Calculated properties

Ir3Al (space group I4/mcm) / GGA-PBEsol / cell volume per atom: 13.9 Å³/atom
ordered Cs0.5Rb0.5PbBr3 (space group P4/mmm), +1.2% shear strain between [110] and [001] / DD-RSH-CAM (remark: doubtful: the k-points may have missed a band edge, or a crossing of bands) / calculated bandgap: 2.93 eV
MgPt4Ni2Pd2 (space group Imm2) / TM / calculated bandgap: 0.00 eV
PtTe2 (space group P-3m1), +2% biaxial strain in the (0001) plane, other dimensions held / HSE12s / density of states within about 0.2 eV of the Fermi energy: 0.335 states/eV per atom / Fermi velocity averaged over the Fermi surface: 4.915 10⁵ m/s
S1 Se2 Te3 Zr3 (space group P3m1) / HSE (remark: doubtful: it includes the strain energy of another functional's geometry) / E_form: -1.33 eV per atom
ordered HfRhGa0.5Al0.5 (space group P-6m2) / LAK / density of states within about 0.2 eV of the Fermi energy: 0.562 states/eV per atom
Zn3CrO6 (space group R3) / r²SCAN / E_form: -1.54 eV per atom
C2 Mn2 Y1 (space group I4/mmm), spins alternating (100) planes / GGA-PBEsol / cell volume per atom: 11.4 Å³/atom
YFe2GeP (space group I4mm), +2.4% uniaxial strain along [110] / PBEsol+DMFT / largest persistent d-electron local moment in the paramagnet: 0.220 Bohr magnetons / maximum equal-time d-shell moment: 1.704 Bohr magnetons / quasiparticle mass enhancement: 1.307
Al6 La1 Ni3 Pt1 (space group Amm2) / SevenNet-0 (machine-learned potential) / E_form: -0.74 eV per atom
ordered ScZnSi0.5Ge0.5 (space group P-6m2), on the lattice of Eu2Zn2SiGe / GGA-PBEsol / density of states within about 0.2 eV of the Fermi energy: 0.668 states/eV per atom
TiW2O8 (space group P-3m1) / N12 (remark: doubtful) / hole effective mass (harmonic mean over directions): 4.069 mₑ
Al3 As2 Ga3 Sb4 (space group P3m1) / GGA-PBEsol / cell volume per atom: 27.0 Å³/atom
AlGaN2 (space group P3m1), P3m1 order with 12% unlike pairs / r²SCAN / density: 4.745 g/cm³ / mean distance to the closest neighbouring atom: 1.910 Å / a-axis length: 3.147 Å / c lattice constant: 20.36 Å
Hg1 Pb1 Se4 Sn2 (space group P2/m) / GGA-PBEsol / density of states within about 0.4 eV of the Fermi energy: 0.303 states/eV per atom
Au2 Fe1 Mn5 N2 (space group I4/mmm) / r²SCAN / cell volume per atom: 12.8 Å³/atom